formula & system & method & remark & transition level above valence band of Si0.25Ge0.75 (-1/-2) [eV] \\
\hline
Si vacancy near the relaxed Si0.25Ge0.75(001)/SiO2 interface & 2.4 Å into Si0.25Ge0.75 from interface no. 1, site having 2 Ge and 2 Si atoms as bonding partners & TASK & one site in one model; includes a wider rearrangement of the stack; not converged with the cell's size; the same calculation in HSE06 missed its lab check & 0.45 \\